Simulation summary

HfH(NH2)Cl adsorbed on the Hf/N-terminated HfN(100) surface by rev-vdW-DF2 -> adsorbate Hf–H bond length 1.99 Å, adsorbate Hf–N bond length 2.16 Å, adsorbate N–H bond length 1.03 Å